First-principles data

With r2SCAN, we obtain for a substitutional P impurity at the C site (site 3 of 8) in C₈Si₇Sn (space group Cm, monoclinic) (1 in 16) an a of 21.52 Å, a lattice parameter b of 3.174 Å, a c-axis length of 5.510 Å, an average distance from the dopant site to its 4 nearest neighbors of 2.194 Å and an atomic volume change ΔΩ/Ω_0 of 3.689 %.

With GFN1-xTB (tight binding), we obtain for GeN₈Si₄Zr (space group Pm, monoclinic) a Debye temperature (elastic) of 519.8 K.

With LDA, we obtain for the (100) facet of hafnium titanium nitride HfTiN (space group Cmmm, orthorhombic) (13.9 Å film) a density of electronic states g(E) within roughly 0.2 eV on either side of the Fermi level of 0.597 states/eV per atom.

Calculations on the hafnium zirconium tin sulfide HfZr₃Sn₄S₁₆ (space group P2/m, monoclinic) with rSCAN (remark: doubtful: it includes the strain energy of another functional's geometry) yield a mixing energy relative to ZrSnS₄ and HfSnS₄ in the Imma structure of 0.093 meV/atom.

Calculations on a neutral O vacancy (5-fold site) in CsLiSO4 (space group P63) (28-atom cell, from the pure elements) with r2SCAN+D3(BJ) (remark: doubtful: it includes the strain energy of another functional's geometry) yield an E_form of 3.43 eV.

With r2SCAN, we obtain for intermetallic LiMg₁₄Zr (space group Amm2, orthorhombic) an a of 10.12 Å, a lattice parameter b of 6.417 Å and a c-axis length of 11.01 Å.

With optB88-vdW, we obtain for MnP-type chromium monophosphide(100) surface (10.6 Å film) (remark: doubtful) a density of electronic states g(E) within roughly 0.2 eV on either side of the Fermi level of 0.939 states/eV per atom.

With rev-vdW-DF2, we obtain for a substitutional P impurity at the Te site in platinum telluride PtTe (space group R3̄m, rhombohedral) (under +1% of biaxial strain in the (0001) plane, 12.5% P) an a of 4.026 Å, a c-axis length of 19.77 Å, an average distance from the dopant site to its 3 nearest neighbors of 2.314 Å and an atomic volume change ΔΩ/Ω_0 of -0.881 %.

Calculations on In₂SSe(100) surface (space group Pmn2₁, orthorhombic) (8.1 Å film) with PBEsol yield a mean nearest-neighbour distance of 2.596 Å, a slab thickness between the outermost nuclei of 8.510 Å and a minimum interatomic distance of 2.518 Å.

With AM05, we obtain for Ti substituting for Zr (site 1 of 3) in HfZr3N4 (space group P-3m1) (16.7% Ti) a density of electronic states g(E) within roughly 0.4 eV on either side of the Fermi level of 0.274 states/eV per atom.

With PBE, we obtain for intermetallic ZrLi(100) surface (space group P4/nmm, tetragonal) (7.5 Å film) a work function Φ of 3.08 eV.

With PBEsol, we obtain for the aluminum gallium phosphide AlGa₃P₄ (space group P4̄3m, cubic) a calculated bandgap energy of 1.48 eV.